Computed values

[r²SCAN+rVV10] AlMe3 adsorbed on bare anatase TiO2(001), undissociated, 0.78 molecules/nm² (remark: not checked against measurements; the real surface's reconstruction is left out; counts from the monomer, though the vapour can be largely dimers; at best metastable, as a reacted form is lower in r2SCAN+rVV10; a bond of the surface opens): ΔE_ads (negative means binding) = -2.48 eV
[r²SCAN + T-matrix and Boltzmann transport] diamond (C), Al at an interstitial site, q = -1, defect density 1×10²⁰ cm⁻³, without phonon-carrier scattering (remark: this method missed its lab check on dopants that give free carriers): average phonon-defect scattering rate at 4 THz = 1.1 ns⁻¹, average phonon-defect scattering rate at 6 THz = 7.0 ns⁻¹, average phonon-defect scattering rate at 8 THz = 39 ns⁻¹, average phonon-defect scattering rate at 12 THz = 330 ns⁻¹, average phonon-defect scattering rate at 16 THz = 250 ns⁻¹, average phonon-defect scattering rate at 24 THz = 230 ns⁻¹
[HSE06] interstitial carbon near the 4H-SiC(1-100)/SiO2 interface, 0.1 Å into the amorphous SiO2 from interface 1, bonded to 1 C + 1 O + 1 Si at charge +2, bonded to 1 C + 3 Si at charge -2 (remark: one site in one model; one charge is only metastable; this method missed its lab check): E_t − E_v (-1/-2), 4H-SiC = 3.43 eV, -1/-2 transition level below the CBM of 4H-SiC = -0.30 eV, ε(-1/-2) − E_VBM, a-SiO2 = 5.58 eV, thermodynamic transition level (-1/-2), energy below the conduction band minimum of amorphous SiO2 = 1.89 eV
[DD-RSH-CAM] 4H-SiC, Ru at an interstitial site (remark: a lower state may be missing; this method missed its lab check on levels): emission FWHM at 300 K for hole capture in charge state +1 = 0.45 eV
[B2GP-PLYP-D3(BJ)//ωB97X-D3(BJ)] reaction SF2Cl(g) + e⁻ → SF2⁺(g) + Cl⁻(g) + e⁻ (remark: not checked against measurements): thermodynamic energy threshold E_thr at 0 K = 7.48 eV
[r2SCAN] zincblende SiGe, Ni incorporated on the Si sublattice, ordered alloy, total magnetic moment 2 μB for q = 0 and 1 μB for q = -1 (remark: the same atoms are lower as another defect; the spin is unsure; this method missed its lab check): acceptor ionization energy (0/-) = 0.37 eV, (0/-) charge transition level below the CBM = 0.41 eV
[RPBE//rev-vdW-DF2] the reaction H2* → 2 H* on Mo(110) precovered with 2.9 (CH3)3CN per nm², 1.75 nm² cell (remark: an adsorbed state may be short-lived; it may split as it lands): transition-state energy relative to the adsorbed reactant = 0.05 eV
[harmonic transition-state theory on RPBE//rev-vdW-DF2] the reaction Ru(cymene)(tmm)* → Ru(cyclo[C(CH(CH3)2)CHCHC(CH2)CHCH])(tmm)* + H* on Ru(0001) precovered with 10.1 H per nm², 1.59 nm² cell, cymene: p-cymene, tmm: trimethylenemethane (remark: the search may have missed a lower arrangement of the layer; may be too fast, as any rise to the separated fragments isn't counted; the reactant is unbound in this method, so this means little): decadic logarithm of the forward rate coefficient in s⁻¹ at 200 °C = 11.4, decadic logarithm of the forward rate coefficient in s⁻¹ at 300 °C = 11.7, decadic logarithm of the forward rate coefficient in s⁻¹ at 400 °C = 11.9
[r²SCAN+rVV10] fluorinated monoclinic HfO2(001) surface with 7.6 bridging F atoms per nm², surface O atom (bonded to 2 Hf; 0.2 Å below the surface's top heavy atom; one of 4 alike) (remark: one of several forms of this termination; the surface is metastable, as it has a lower form): min. O-Hf bond distance = 1.92 Å, longest O–Hf bond = 1.96 Å
[LAK on r²SCAN geometries] glassy InGaZnO4, O atom (bonded to 2 Ga and 1 Zn; to 1 In, 2 Ga and 1 Zn without the defect; 3.03 Å from the defect) at an O vacancy holding two H (charge +2; as one H on metal and a hydroxyl; the missing O was bonded to 2 In and 1 Zn; nearest metals In at 2.0 Å, In at 2.3 Å, Zn at 2.7 Å, Ga at 3.4 Å and Ga at 3.6 Å) (remark: such values missed their lab check; a learned potential made the glass; the structure isn't a minimum in HSE06): ¹⁷O quadrupolar coupling constant C_Q = 4.35 MHz
[r²SCAN+rVV10] Ga-substituted wurtzite Al0.83Sc0.17N (16.7% cation-site substitution), stress-free, single Al32Sc8Ga8N48 special quasirandom structure, collective polarization reversal through the hexagonal-BN-like intermediate: ½ΔP on switching, c-axis component = 124.9 μC cm⁻², mean displacement of the anion sublattice relative to the cation sublattice = 1.161 Å, effective charge of an anion over its travel = -2.98 e
[RPBE//rev-vdW-DF2] reaction 3 MoO2Br2(g) + 4 SiHCl3(g) + 4 H2(g) → MoSi2(s) + 2 MoOBr3(g) + 2 SiCl4(g) + 4 HCl(g) + 4 H2O(g) (remark: this method missed its lab check, putting depositions too far uphill): ZPE-uncorrected reaction energy (electronic energies only) = 2.46 eV, reaction free energy ΔG(T = 200 °C, p_i = 1 bar for each gas) = 2.27 eV, reaction free energy ΔG(T = 300 °C, p_i = 1 bar for each gas) = 2.09 eV, reaction free energy ΔG(T = 400 °C, p_i = 1 bar for each gas) = 1.93 eV
[rev-vdW-DF2//r²SCAN+rVV10] Cu2O(100) with 5.6 bridging OH/nm² (model of native copper oxide), reaction Ru(EtCp)2 → Ru(EtCp)* + EtCp* (Ru(EtCp)2 = bis(ethylcyclopentadienyl)ruthenium), surface cell area 1.43 nm² (remark: not checked against measurements): energy of the adsorbed products relative to the separated reactants = 2.00 eV
[transition-state theory on HSE06-D3(BJ)//r²SCAN+rVV10] β-Si3N4(0001) with 6.0 Cl and 6.0 NH per nm², etch step (*N)2(*NH)SiCl + HF(g) → (*N)2(*NH)SiF + HCl(g) (HF replacing Cl), 1.50 nm² cell (remark: r2SCAN+rVV10 missed its lab check on barriers): log10 of the reaction rate per free site in s⁻¹ from the gas phase at 1 Torr and 25 °C = -25.0, log10 of the reaction rate per free site in s⁻¹ from the gas phase at 1 Torr and 250 °C = -13.2, log10 of the reaction rate per free site in s⁻¹ from the gas phase at 1 Torr and 600 °C = -6.8, log₁₀ of the surface reaction rate constant k (s⁻¹) from the adsorbed state at 25 °C = -18.7
[harmonic transition-state theory on RPBE//rev-vdW-DF2] elementary step CCCCC* → CCC* + C2* on Al-terminated γ-phase TiAl(110) (remark: the saddle has no imaginary mode on a rigid slab; the barrier may be too low, as DFT didn't follow the whole path): decadic logarithm of the forward rate coefficient in s⁻¹ at 200 °C = -0.4, decadic logarithm of the forward rate coefficient in s⁻¹ at 300 °C = 2.1, decadic logarithm of the forward rate coefficient in s⁻¹ at 400 °C = 3.8, lg(k_rev/s⁻¹) at 300 °C, site-normalised, unit coverages = 3.5
[r2SCAN] Sb_Si at the coincidence interface of B20 CoSi(001) with O-terminated α-quartz SiO2(0001), substituting for Si 1.2 Å from the interface plane, one solute atom per 1.54 nm², matched at 8:7 surface cells, rotated by 0°, SiO2 strained by 2.9% and 1.8% (remark: not checked against measurements; an idealized interface, with no sites tried inside the SiO2; the partner has distorted; the host has moments that may be an artifact; the interface was relaxed in a higher electronic state): solute segregation energy, referenced to a substitutional site in bulk CoSi (negative values favour segregation) = -2.38 eV
[r2SCAN] a-InGaZnO (In:Ga:Zn = 2:1:1), O atom (bonded to 1 In, 1 Ga and 1 Zn; 2.75 Å from the defect) at an O vacancy holding two H (charge 0; as two H on metals; the missing O was bonded to 4 In; nearest metals In at 1.9 Å, In at 2.4 Å, In at 2.6 Å, In at 3.5 Å and In at 3.6 Å) (remark: such values missed their lab check; a learned potential made the glass; includes a lasting rearrangement of the glass): ¹⁷O quadrupolar coupling constant C_Q = 2.48 MHz, EFG tensor asymmetry = 0.46
[r²SCAN-D4//ωB97X-D3(BJ)] gas-phase dissociative ionization e⁻ + AsMe2Ph → AsMePh + CH3⁺ + 2 e⁻ (remark: not checked against measurements): thermodynamic energy threshold E_thr at 0 K = 12.53 eV
[HISS] non-defect O atom near the interface of a-InGaZn4O7 with an a-Al2O3 overlayer, 3.8 Å into the amorphous InGaZn4O7 from interface 2, total charge +1, reaction: among the atoms of O-H, a step that breaks Zn-O, Zn-O and O-H and forms Zn-O and O-H (remark: one path at one site in one model; not checked against measurements): energy change of the reaction (products minus reactants) = 0.37 eV
[optB88-vdW//rev-vdW-DF2] HCN(a) → CH(a) + N(a) step on the C49-TiSi2(021) slab terminated by Si (bulk cell with a < c < b) (remark: not checked against measurements): reaction energy with each species adsorbed separately = -1.13 eV
[r2SCAN] Si, Ni at an interstitial site, in the lowest-energy configuration along its migration path (remark: a rival form or path lies close; this method missed its lab check): relaxation volume ΔV_rel of the 0 charge state = 4.4 Å3
[ωB97M-V/SMD//B3LYP-D4 with 12 explicit outer waters] aqueous complexation reaction [Cr(H2O)6]³⁺ + SO4²⁻ = [Cr(SO4)(H2O)5]⁺ + H2O, ligand, in any protonation state: sulfate (remark: this method missed its lab check; the method's mean absolute error on like measurements is 1.8 log units; a structure keeps a stray imaginary mode): log10 of the association constant at 25 °C = 6.5, standard reaction Gibbs energy at 25 °C = -37.2 kJ/mol
[r²SCAN ΔSCF on r²SCAN+rVV10 geometries] OH-terminated amorphous Al2O3 (7.2 OH nm⁻²), P atom (bonded to 3 H, and to Al of the surface) of intact adsorbed PH3, surface coverage 0.90 nm⁻² (remark: its lab check passed, but had no case like this; one small patch, and a learned potential made the glass; the surface is metastable, as it has a lower form): P 2p3/2 binding energy (referenced to the vacuum level of the adsorbate-free surface, calibrated to one measured line) = 137.13 eV
[ωB97M-V//ωB97X-D3(BJ)] gas-phase dissociative ionization e⁻ + Si(OH)(OtBu) → Si(OH)⁺ + OtBu + 2 e⁻ (remark: not checked against measurements): thermodynamic energy threshold E_thr at 0 K = 11.32 eV
[a collision-limit estimate on ωB97M(2)//PBE0-D3(BJ)] gas-phase reaction [InH3]2 → 2 InH3 (remark: not checked against measurements): log10 of the upper limit to the high-pressure-limit rate constant (s⁻¹) at 200 °C = 5.7, log10 of the upper limit to the high-pressure-limit rate constant (s⁻¹) at 300 °C = 7.6, log10 of the upper limit to the high-pressure-limit rate constant (s⁻¹) at 400 °C = 8.8
[transition-state theory with Eckart tunneling on PBE0-D3(BJ)//ωB97X-D3(BJ)] homogeneous gas-phase protolytic reaction between GeCl4 and CH3OH producing GeCl3OCH3 and HCl (remark: the same calculation in ωB97M-V missed its lab check on rates): log10(k_∞/cm³ molecule⁻¹ s⁻¹) at 100 °C = -23.2, log10(k_∞/cm³ molecule⁻¹ s⁻¹) at 200 °C = -21.2, log10(k_∞/cm³ molecule⁻¹ s⁻¹) at 300 °C = -19.9, log10(k_∞/cm³ molecule⁻¹ s⁻¹) at 400 °C = -19.0
[transition-state theory on r²SCAN+rVV10] amorphous SiO2 with 4.1 OH per nm², reaction O-H* + MoOCl4 → O-MoOCl3* + HCl at a full inhibitor layer of (dimethylamino)trimethylsilane (bound by SiMe3(NMe2) + H* → SiC3H9* + C2H7N; 2.8 per nm²), 1.45 nm² cell, gas at 10 Pa (remark: not checked against measurements; one patch of a glass that a learned potential made; the slab has a lower form; with estimated vibrations): common logarithm of the net per-site reaction rate in s⁻¹ at 250 °C, competition from other reactions ignored = -17.6, common logarithm of the net per-site reaction rate in s⁻¹ at 400 °C, competition from other reactions ignored = -13.9, common logarithm of the net per-site reaction rate in s⁻¹ at 550 °C, competition from other reactions ignored = -11.5
[HSE06] polar orthorhombic (Pca21) Hf0.5Zr0.5O2 with La on 18.8% of the cation sites and compensating vacancies on 4.69% of the O sites, zero stress, single Hf13Zr13La6O61 SQS, single domain, axis 1 ∥ long axis, axis 3 ∥ P (fluorite reference) (remark: not checked against measurements; the polar phase is strongly distorted; functionals disagree widely): d33 = -0.5 pm/V, film piezoelectric modulus d33,f under substrate clamping, along c = -1.61 pm/V
[r²SCAN+rVV10//rev-vdW-DF2] CH3NHCH2CH2N(CH3)CH3 adsorbed on Ni/Si-terminated NiSi(111) (remark: the same calculation in rev-vdW-DF2 missed its lab check on binding energies): adsorption free energy in the harmonic approximation at 200 °C and 10 Pa = -0.52 eV, adsorption free energy in the harmonic approximation at 300 °C and 10 Pa = -0.20 eV, adsorption free energy in the harmonic approximation at 400 °C and 10 Pa = 0.12 eV
[optB88-vdW//rev-vdW-DF2] CH3OH on CH2CHCH2-precovered Rh(111) (3.0 CH2CHCH2/nm²), supercell area of 1.01 nm² (remark: the same calculation in rev-vdW-DF2 missed its lab check on clean surfaces; it binds differently on the clean surface): shift in adsorption energy vs. the clean surface (positive if weaker) = 0.15 eV
[a collision-limit estimate on ωB97M(2)//PBE0-D3(BJ) with Lindemann falloff] the gas-phase reaction RhCl(PF3)2 → RhCl(PF3) + PF3 (remark: not checked against measurements; spin-orbit coupling is treated only roughly; a ground state's spin is unsure; the products need a change of spin): log k upper limit (base 10, k in s⁻¹) at 300 °C and 100 Pa N2 = -0.7
[B2GP-PLYP-D3(BJ)//ωB97X-D3(BJ)] gas-phase dissociation MoCl3(OMe) → MoCl3 + OCH3 (remark: not checked against measurements): D_0 = 3.44 eV